* Tl$_2$CaMgBr$_6$ (R$\bar{3}$): r2SCAN shifted to the HSE06 gap+SOC refractive index at 589 nm (across c) 2.06, refractive index at 589 nm (along c) 2.01
* tetragonal BiF4Na (P4/mmm): r2SCAN shifted to the HSE06 gap refractive index at 589 nm (across c) 1.68, refractive index at 589 nm (along c) 1.66
* InGeF$_3$ (P2$_1$): r2SCAN+rVV10 shifted to the HSE06 gap refractive index at 589 nm (at 39° from a) 1.89, refractive index at 589 nm (at 50° from c) 2.16, refractive index at 589 nm (along b) 2.24
* RbNa$_2$Mn$_3$(P$_2$O$_7$)$_2$Cl (C2/c): r2SCAN+U shifted to the HSE06 gap refractive index at 589 nm (at 4° from c) 1.64, refractive index at 589 nm (nearly perpendicular to the bc plane) 1.66, refractive index at 589 nm (along b) 1.67
* Mg$_3$FeCr$_8$O$_{16}$ (P1): r2SCAN+U shifted to the HSE06 gap refractive index at 589 nm (at 45° from b) 2.12, refractive index at 589 nm (at 31° from c) 2.14, refractive index at 589 nm (along a) 2.14
* C$_{16}$H$_{16}$O$_6$ (P$\bar{1}$): r2SCAN+rVV10 shifted to the HSE06 gap refractive index at 589 nm (at 19° from a) 1.51, refractive index at 589 nm (at 34° from b) 1.89, refractive index at 589 nm (at 26° from c) 1.99
* C$_{11}$H$_9$BrCl$_2$O$_2$ (P$\bar{1}$): r2SCAN+rVV10 shifted to the HSE06 gap refractive index at 589 nm (at 25° from a) 1.60, refractive index at 589 nm (at 40° from b) 1.95, refractive index at 589 nm (at 33° from c) 2.21
* Hg$_2$SnF$_6$ (P$\bar{1}$): r2SCAN+rVV10 shifted to the HSE06 gap refractive index at 589 nm (at 23° from c) 1.73, refractive index at 589 nm (at 37° from a) 1.77, refractive index at 589 nm (at 28° from b) 2.09
* NaMnInBr$_4$ (P2$_1$/m): r2SCAN+U+rVV10 shifted to the HSE06 gap refractive index at 589 nm (along b) 1.98, refractive index at 589 nm (at 5° from a) 2.03, refractive index at 589 nm (nearly perpendicular to the ab plane) 2.10
* Li$_3$TbEr$_2$Se$_6$ (C2/m): r2SCAN shifted to the HSE06 gap refractive index at 589 nm (perpendicular to the ab plane) 2.53, refractive index at 589 nm (along a) 2.68, refractive index at 589 nm (along b) 2.68
* Ag2HgGeSe2S2 (Fmm2): r2SCAN+rVV10 shifted to the HSE06 gap refractive index at 589 nm (along a) 2.95, refractive index at 589 nm (along b) 3.17, refractive index at 589 nm (along c) 3.12
* (NH$_4$)$_2$Mn(SO$_4$)F$_3$ (P2$_1$/c): r2SCAN+U+rVV10 shifted to the HSE06 gap refractive index at 589 nm (at 28° from a) 1.52, refractive index at 589 nm (at 30° from c) 1.56, refractive index at 589 nm (along b) 1.58
* CaSn$_2$S$_3$ (P$\bar{3}$m1): r2SCAN shifted to the HSE06 gap refractive index at 589 nm (across c) 4.20, refractive index at 589 nm (along c) 3.85
* NaLuFeO$_3$ (Cmcm): r2SCAN+U shifted to the HSE06 gap refractive index at 589 nm (along a) 1.98, refractive index at 589 nm (along b) 1.91, refractive index at 589 nm (along c) 1.99
* ordered In$_{0.5}$Ga$_{0.5}$Br (P2$_1$/m): r2SCAN+rVV10 shifted to the HSE06 gap refractive index at 589 nm (along c) 2.89, refractive index at 589 nm (perpendicular to the bc plane) 3.26, refractive index at 589 nm (along b) 3.32
* Na$_2$PbPuF$_8$ (Pmmm): r2SCAN shifted to the HSE06 gap refractive index at 589 nm (along a) 1.66, refractive index at 589 nm (along b) 1.62, refractive index at 589 nm (along c) 1.72
* C4H6N8O8 (P21): r2SCAN+rVV10 shifted to the HSE06 gap refractive index at 589 nm (nearly perpendicular to the ab plane) 1.69, refractive index at 589 nm (along b) 1.74, refractive index at 589 nm (at 6° from a) 1.83
* C17H16HgO2S2 (P21): r2SCAN+rVV10 shifted to the HSE06 gap refractive index at 589 nm (at 36° from a) 2.03, refractive index at 589 nm (along b) 2.09, refractive index at 589 nm (at 33° from c) 2.15
* Ca$_6$N$_3$HBr$_2$ (P$\bar{3}$m1): r2SCAN shifted to the HSE06 gap refractive index at 589 nm (across c) 2.20, refractive index at 589 nm (along c) 2.26
* CuSe2Br6 (P-1): r2SCAN+rVV10 shifted to the HSE06 gap refractive index at 589 nm (at 22° from a) 2.07, refractive index at 589 nm (at 32° from b) 2.70, refractive index at 589 nm (at 42° from c) 3.88
* P$_2$O$_3$ (P2$_1$): r2SCAN+rVV10 shifted to the HSE06 gap refractive index at 589 nm (at 26° from c) 1.82, refractive index at 589 nm (along b) 1.92, refractive index at 589 nm (at 13° from a) 2.01
* HgIn2Te2Se2 (P1): r2SCAN+rVV10 shifted to the HSE06 gap refractive index at 589 nm (at 40° from a) 3.31, refractive index at 589 nm (at 43° from b) 3.35, refractive index at 589 nm (at 17° from c) 3.59
* Ga$_2$GeTe$_4$ (I$\bar{4}$): r2SCAN+rVV10 shifted to the HSE06 gap refractive index at 589 nm (across c) 3.32, refractive index at 589 nm (along c) 3.04
* RbGeBr2F (P21/m): r2SCAN+rVV10 shifted to the HSE06 gap refractive index at 589 nm (at 3° from a) 1.62, refractive index at 589 nm (nearly perpendicular to the ab plane) 1.88, refractive index at 589 nm (along b) 1.90
* Ca$_2$In$_2$O$_5$ (Pnma): r2SCAN shifted to the HSE06 gap refractive index at 589 nm (along a) 1.98, refractive index at 589 nm (along b) 1.98, refractive index at 589 nm (along c) 1.96
* SrGa$_2$Se$_4$ (Cccm): r2SCAN+rVV10 shifted to the HSE06 gap refractive index at 589 nm (along a) 2.71, refractive index at 589 nm (along b) 2.48, refractive index at 589 nm (along c) 2.48
* HgCd$_2$O$_3$ (R$\bar{3}$m): r2SCAN shifted to the HSE06 gap refractive index at 589 nm (across c) 2.29, refractive index at 589 nm (along c) 2.62
* monoclinic Ca2ScRuO6 (P21/c, #14): r2SCAN shifted to the HSE06 gap refractive index at 589 nm (at 20° from a) 2.44, refractive index at 589 nm (along b) 2.48, refractive index at 589 nm (at 15° from c) 2.52
* C$_{13}$H$_{15}$N$_3$O$_2$ (P2$_1$/m): r2SCAN+rVV10 shifted to the HSE06 gap refractive index at 589 nm (along b) 1.57, refractive index at 589 nm (at 27° from a) 1.86, refractive index at 589 nm (at 15° from c) 1.89
* LuCrO2 (P2/c): r2SCAN+U shifted to the HSE06 gap refractive index at 589 nm (along b) 2.15, refractive index at 589 nm (along c) 1.90, refractive index at 589 nm (perpendicular to the bc plane) 2.29
* KLi$_2$Br$_3$ (Immm): r2SCAN+rVV10 shifted to the HSE06 gap refractive index at 589 nm (along a) 1.73, refractive index at 589 nm (along b) 1.75, refractive index at 589 nm (along c) 1.74
* C$_{14}$H$_{18}$Cl$_2$N$_2$O$_2$ (P$\bar{1}$): r2SCAN+rVV10 shifted to the HSE06 gap refractive index at 589 nm (at 39° from c) 1.58, refractive index at 589 nm (at 39° from a) 1.91, refractive index at 589 nm (at 41° from b) 2.04